At the r2SCAN+rVV10//rev-vdW-DF2 level, the surface reaction RuO$_{4}$_ads → RuO$_{3}$_ads + O_ads on RuAl(110), Al/Ru termination (remark: the same calculation in rev-vdW-DF2 missed its lab check; the energy of spin polarization is rev-vdW-DF2's; it probably has a faster way to split; the slab's lower magnetic state isn't used; further bonds break past the saddle) shows a transition-state energy relative to the adsorbed reactant of 0.35 eV and an apparent activation energy relative to the gas-phase reactant of -6.70 eV.

According to RPBE//rev-vdW-DF2, the reaction Mo(PhEt)2* → Mo(PhEt)* + PhEt* on Mo(110) precovered with 1.1 PhEt per nm² (1.75 nm² cell, PhEt: ethylbenzene) (remark: only an estimate, as no saddle converged; the reactant is unbound in this method, so this means little) has a transition-state energy relative to the adsorbed reactant of 1.05 eV.

According to optB88-vdW//rev-vdW-DF2, the reaction Cu(cyclo[CCHCHCHCH])* → Cu* + cyclo[CCHCHCHCH]* on Al/Cu-terminated θ-CuAl2(101) (remark: the same calculation in rev-vdW-DF2 missed its lab check) has a transition-state energy relative to the adsorbed reactant of 0.55 eV.

According to rev-vdW-DF2, scission of surface-bound WO(C$_{6}$H$_{6}$) into surface-bound WO and C$_{6}$H$_{6}$ on W(110) (remark: this method missed its lab check; an adsorbate's ring lies on the surface, and has nearly left its metal) has a transition-state energy relative to the adsorbed reactant of 0.91 eV.

At the optB88-vdW//rev-vdW-DF2 level, Al(CH$_{3}$CH(CH$_{2}$)CH$_{3}$)(CH$_{2}$CHCH$_{2}$)* decomposition to Al(CH$_{3}$CH(CH$_{2}$)CH$_{3}$)* and CH$_{2}$CHCH$_{2}$* on aluminum-terminated NiAl(100) (remark: the same calculation in rev-vdW-DF2 missed its lab check) shows a transition-state energy relative to the adsorbed reactant of 0.52 eV.

At the rev-vdW-DF2 level, H transfer to the surface (Co(CH$_{2}$CHCH$_{2}$)(CO)$_{3}$* → Co(CH$_{2}$CHCH)(CO)$_{3}$* + H*) on the Si-terminated CoSi$_{2}$(111) slab with a preadsorbed Cl layer of 8.1 atoms nm⁻² (1.49 nm² cell) (remark: this method missed its lab check on clean surfaces' barriers; the surface itself rearranges; the barrier may be too high, as the path starts above the reactants' lowest state; the layer rearranges into a higher form than its reference, and a lower one may exist) shows a transition-state energy relative to the adsorbed reactant of 2.01 eV.

At the rev-vdW-DF2 level, the reaction AlH3(N(CH3)3)* → AlH2(N(CH3)3)* + H* on Ru(0001) precovered with 1.3 hfac per nm² (1.59 nm² cell, hfac: hexafluoroacetylacetonate) (remark: this method missed its lab check on clean surfaces' barriers; it may split as it lands) shows a transition-state energy relative to the adsorbed reactant of 0.08 eV.

According to optB88-vdW//rev-vdW-DF2, the reaction Ir(CH2CHCHCH2)(Cp)* → Ir(CH2CHCHCH2)* + (Cp)* on Ir(111) precovered with 1.9 (Cp) per nm² (1.61 nm² cell) (remark: the same calculation in rev-vdW-DF2 missed its lab check on clean surfaces' barriers; the layer has a lower arrangement that the search missed; DFT didn't follow the whole path) has a transition-state energy relative to the adsorbed reactant of 1.05 eV.

According to RPBE//rev-vdW-DF2, SiBr$_{3}$CH$_{3}$(ads) → SiBr$_{2}$CH$_{3}$(ads) + Br(ads) on C54-TiSi$_{2}$(131) (Si/Ti termination, a < b < c) has a transition-state energy relative to the adsorbed reactant of 0.13 eV and an apparent activation energy relative to the gas-phase reactant of 0.05 eV.

At the r2SCAN+rVV10//rev-vdW-DF2 level, the reaction CF2O* → CF2* + O* on Rh(100) (remark: the same calculation in rev-vdW-DF2 missed its lab check) shows a transition-state energy relative to the adsorbed reactant of 1.01 eV and an apparent activation energy relative to the gas-phase reactant of -0.10 eV.

According to RPBE//rev-vdW-DF2, the elementary step SiH$_{3}$N(CH$_{3}$)$_{2}$* → N(CH$_{3}$)$_{2}$* + SiH$_{3}$* on the Si-terminated tetragonal MoSi$_{2}$(112) slab bearing 5.6 I per nm² (1.24 nm² cell) (remark: the surface itself rearranges; the layer rearranges into a higher form than its reference, and a lower one may exist; the search may have missed a lower arrangement of the layer; the reactant is unbound in this method, so this means little) has a transition-state energy relative to the adsorbed reactant of 1.39 eV.

At the rev-vdW-DF2 level, the surface reaction Hf(NH$_{2}$)F$_{2}$_ads → Hf(NH$_{2}$)F_ads + F_ads on HfN(100), Hf/N termination (remark: this method missed its lab check) shows a transition-state energy relative to the adsorbed reactant of 0.89 eV.

At the r2SCAN+rVV10//rev-vdW-DF2 level, the formation of C5H5* and SiH$_{3}$* from cyclo[CH(SiH$_{3}$)CHCHCHCH]* on silicon-terminated HfSi(210) (axis convention b < c < a) (remark: the same calculation in rev-vdW-DF2 missed its lab check) shows a transition-state energy relative to the adsorbed reactant of 0.45 eV and an apparent activation energy relative to the gas-phase reactant of -1.63 eV.

According to RPBE//rev-vdW-DF2, the reaction Ti(CH3)CpCl2* → TiCpCl2* + CH3* on Al-terminated Al3Ti(110) has a transition-state energy relative to the adsorbed reactant of 0.58 eV.

At the RPBE//rev-vdW-DF2 level, the reaction CH4* → CH3* + H* on Co/Si-terminated CoSi(100) precovered with 6.8 CH3 per nm² (1.17 nm² cell) (remark: the reactant is unbound in this method, so this means little) shows a transition-state energy relative to the adsorbed reactant of 1.45 eV.